Simulation summary

DFT-PBE run on B2 CoFe (Pm-3m), Ru substituting for Co, 6.25% Ru finished: net spin moment of the cell = 71.47 μB, largest spin moment on one atom = 2.794 μB
DFT-PBEsol run on orthorhombic RhNi₄ (#71) finished: energy of formation = 0.04 eV per atom
PET-OMAD-S (machine-learned potential) run on tetragonal Li₂CuVS₄ (#111) finished: energy of formation = -0.95 eV per atom
DFT-PBEsol run on CdZnSe2 (P-4m2), B substituting for Zn, 1 in 8 (remark: doubtful) finished: substitution energy = 3.09 eV
DFT-PBEsol run on NiAs-type ScTe(101̄0) surface, slab thickness = 14.0 Å finished: work function = 3.77 eV
DFT (LDA) run on Al2GaP3 (P3m1), neutral Al-on-P antisite (next to 4 Al), 24-atom cell, from the pure elements (remark: doubtful: it includes the strain energy of another functional's geometry) finished: defect formation energy = 3.69 eV
PBE+D4 run on α-quartz SiO₂(0001) surface (#154), slab thickness = 5.5 Å (remark: doubtful: it includes the strain energy of another functional's geometry) finished: surface energy = 2.40 J/m² [experimental value: SiO2 (quartz, P3121): mean surface energy = 0.78 J/m² (powder)]
DFT-PBEsol run on monoclinic CoV₂O₆ (#12), titanium dopant on a vanadium site (Ti(V)), substituted fraction x = 1/6 (remark: doubtful) finished: change in volume per atom = 0.970 %
DFT (r2SCAN) run on B4 MgSe finished: energy of formation = -1.47 eV per atom [experimental value: MgSe (phase not stated): formation enthalpy = -272.9 kJ/mol, or -1.414 eV/atom]
DFT-PBE run on trigonal Ga₃AlN₄ (#156), neutral aluminum vacancy defect (Vac(Al)), supercell size: 32 atoms, reference: pure elements (remark: doubtful) finished: defect formation energy = 8.72 eV
MACE-MPA-0 (machine-learned potential) run on orthorhombic Ti₈C₃N (#21) finished: energy of formation = -0.82 eV per atom
PBE+D3(BJ) run on monoclinic TaNbPt₂SSe₇ (#6) finished: volume = 20.4 Å³ per atom
DFT-PBE run on TiMo3CN3 (P3m1), W substituting for Mo (site 1 of 3), 16.7% W finished: density of states within about 0.4 eV of the Fermi level = 0.499 states/eV per atom
DFT-PBE run on orthorhombic TiTaSi₄(110) surface (#22), slab thickness = 8.2 Å finished: work function = 4.34 eV
SCC-DFTB (tight binding) run on 3C-Ag(111) surface, slab thickness = 18.7 Å finished: surface energy = 1.05 J/m² [experimental value: Ag (Fm-3m): mean surface energy = 1.14 J/m² (crystal-vapour)]
r²SCAN+rVV10 run on orthorhombic ThSb₂ (#67), with +1.5% equibiaxial strain applied parallel to (110) finished: density of states within about 0.4 eV of the Fermi level = 0.401 states/eV per atom
DFT-PBEsol run on trigonal MgGeN₂(112̄0) surface (#156), slab thickness = 9.6 Å finished: surface energy = 1.18 J/m²
MACE-MPA-0 (machine-learned potential) run on trigonal Cu₂Al₃(101̄0) surface (#164), slab thickness = 10.8 Å finished: surface energy = 1.30 J/m²
PBE+D3(BJ) run on rhombohedral Ga₂Al₂As₃Sb(112̄0) surface (#160), slab thickness = 10.2 Å finished: electron affinity = 4.37 eV
PBE+D4 run on PbSb2O6-type CaSb2O6 (P-31m), (11-20) surface, 5.3 Å film finished: electron affinity = 5.45 eV
r²SCAN+rVV10 run on Ruddlesden–Popper Ba₃Zr₂O₇, neutral zirconium vacancy defect (Vac(Zr)), supercell size: 24 atoms, reference: pure elements (remark: doubtful: it includes the strain energy of another functional's geometry) finished: defect formation energy = 17.06 eV
SevenNet-l3i5 (machine-learned potential) run on rhombohedral Ga₄LuIn₃O₁₂ (#146) (remark: doubtful: the cell and its end members may not have kept one structure) finished: energy of mixing from GaLuO3 and GaInO3 in the R3 structure = 3.116 meV/atom
DFT-PBEsol run on monoclinic Ga₂Al₃Sb₅(112̄0) surface (#8), slab thickness = 8.7 Å finished: electron affinity = 4.17 eV
HSE06@PBE run on θ-Al₂O₃(100) surface, slab thickness = 11.6 Å finished: ionization potential = 8.31 eV